First-principles data

compound	case	theory	remark	result
interstitial O near the β-Ga2O3(-201)/a-Al2O3 interface	0.7 Å into the β-Ga2O3 from interface 1, bonded to 3 Ga at charge +1, bonded to 3 Ga at charge -2	TASK	one site in one model; a metastable level in HSE06; the defect moves or rebonds away from this site; its depth differs with its charge; the same calculation in HSE06 missed its lab check	(0/-1) trap energy level above the β-Ga2O3 valence band (E_T − E_V) 2.68 eV
Sn on Ga's site with added H near the interface of amorphous SiO2 on β-Ga2O3(-201)	2.6 Å into β-Ga2O3 from interface 1	HISS	one site in one model; a metastable level in HSE06; includes a wider rearrangement of the stack; its depth differs with its charge; the same calculation in HSE06 missed its lab check	(+1/0) trap energy level above the β-Ga2O3 valence band (E_T − E_V) 4.35 eV